First-principles data

SiC$_{2}$N$_{4}$ [#224]; HSE06; minimum optical phonon frequency ω$_{min}$ at the Γ point (imaginary modes negative) -46.27 cm⁻¹
TiSe2 [P63mc], +1.6% biaxial strain in the (0001) plane, other dimensions held; rVV10; minimum optical phonon frequency ω$_{min}$ at the Γ point (imaginary modes negative) 18.82 cm⁻¹